{"compound": "the reaction chd* → cyclo[CH2CHCHCHCHCH]* + H* on Ir(111) precovered with 1.9 (MeCp) per nm²", "system": "1.61 nm² cell, chd: 1,3-cyclohexadiene", "method": "rev-vdW-DF2", "TS C···H distance (bond cleavage) [angstrom]": 1.50, "magnitude of the TS imaginary frequency with the slab atoms held fixed [cm-1]": 708, "net Bader charge of the adsorbate at the transition state [e]": -0.23, "ZPVE correction to the forward barrier height [eV]": -0.12}
{"compound": "monoclinic Ga2O3", "system": "Li_Ga defect, charge 0, spin 1, on the Ga site with 4 O at a mean 1.84 Å, about C1 symmetry, nucleus: O with 2 Ga at 1.89 to 2.01 Å and 1 Li at 1.94 Å, 2.98 Å from the atom with the most spin", "method": "r2SCAN on HSE06 geometries", "remark": "in a test radical the isotropic part was over 25% off the all-electron value", "¹⁷O A_iso [MHz]": -50.9, "anisotropic ¹⁷O hyperfine coupling constant b (A∥ = a + 2b) [MHz]": -58.1}
{"compound": "cubic O3Sc2", "space_group": "Ia-3", "system": "N_O-Zr_Sc, charge -2, on the Sc site with 6 O at 2.08 to 2.16 Å, atom: Zr with 5 O at 2.08 to 2.38 Å and 1 N at 2.10 Å, part of the defect", "method": "PBEsol ΔSCF on r2SCAN geometries", "remark": "such values missed their lab check, which had only other elements", "Zr 3d core-level binding energy shift relative to substitutional Zr on the Sc site in charge state +1 [eV]": -2.34}
{"compound": "the reaction AlH(CH3)2* → AlH(CH3)* + CH3* on Al/Ni-terminated NiAl(110) precovered with 5.3 CH3 per nm²", "system": "0.94 nm² cell", "method": "harmonic transition-state theory on optB88-vdW//rev-vdW-DF2", "remark": "the same calculation in rev-vdW-DF2 missed its lab check on clean surfaces' barriers", "log10(kf/s⁻¹) at 200 °C": 6.8, "log10(kf/s⁻¹) at 300 °C": 7.8, "log10(kf/s⁻¹) at 400 °C": 8.5, "log10 kb (s⁻¹ per site, unit coverages) at 300 °C": 10.9, "log10(sr) at 300 °C, with sr the reactive sticking coefficient without blocking by the layer": 0.0}
{"compound": "clean c(4×4)β surface of AlAs(001)", "system": "reaction PH2C(CH3)3(g) → PHC(CH3)3* + H* (dissociative adsorption) at the two atoms of one dimer (bare As and bare As), the dimer is the middle one of its block, 1.28 nm² cell", "method": "HSE06-D3(BJ)//r2SCAN+rVV10", "remark": "not checked against measurements; other bonds change too", "reaction energy ΔEr with respect to the isolated reactants [eV]": 0.74}
{"compound": "O(2×1)/Mo(110) with threefold-hollow adsorption at θ_O = 0.5", "system": "Cl atom (in Cl4W; bonded to W, and to Mo of the surface) of reacted WCl5 (split into Cl4W (on Mo and O) and Cl (on Mo)), coverage 0.89 per nm²", "method": "r2SCAN ΔSCF on r2SCAN+rVV10 geometries", "remark": "its lab check passed, but had no case like this; other products may be lower", "Cl 2p3/2 BE (vs. EF, one-point calibration to experiment) [eV]": 198.83}
{"compound": "F-43m InSb host with zinc incorporated at 6.25% of the indium lattice positions (9.0×10²⁰ cm⁻³)", "system": "periodic array of neutral dopants, at the undoped r2SCAN+rVV10 lattice, no spin-orbit coupling", "method": "HSE06 on r2SCAN geometries", "remark": "this method missed its lab check", "upward shift of the absorption onset energy [eV]": 0.591, "hole optical effective mass [m0]": 0.393, "unscreened plasma energy ħω_p [eV]": 1.78}
{"compound": "Al2Au", "space_group": "Fm-3m", "system": "vacancy-mediated Pt diffusion, starting from Pt on Al's site and a vacancy of Al, whose lowest pair has Pt moved to Au's site", "method": "optB86b-vdW on r2SCAN geometries", "remark": "not checked against measurements; activation energies built on it missed their lab check", "migration energy for three-dimensional diffusion [eV]": 1.44, "peak energy of the highest impurity–vacancy exchange step, measured from the most strongly bound impurity–vacancy pair [eV]": 1.44}